formula  symmetry  functional  volume [Å3/atom]
Pb₃S₂Se  P3̄m1  AM05  27.3